Calculated properties

TiCoPtAl (I-4m2, no. 119), neutral v_Pt, supercell size: 32 atoms, reference: pure elements
functional: vdW-DF3-opt1
remark: doubtful: it includes the strain energy of another functional's geometry
formation energy: 2.74 eV

Sr2MgIr3Sb4 (P-4m2, no. 115), neutral v_Sb (site 1 of 3), supercell size: 30 atoms, reference: pure elements
functional: DFT-HSE06
remark: doubtful: it includes the strain energy of another functional's geometry
formation energy: 2.87 eV